{"formula": "Al dangling bond bonded to three N, close to the interface of Si3N4 on polar Al0.25Ga0.75N faces", "case": "0.7 Å into the Al0.25Ga0.75N from interface 1, the metal face, (0001), of Al0.25Ga0.75N against Si3N4, total charge 0, reaction: Al-H + H′2 → Al-H′ + HH′", "xc": "HSE", "remark": "one path at one site in one model; more than one step, with one saddle converged; not checked against measurements", "TS energy vs. isolated neutral passivated site + H2(g) [eV]": 1.75}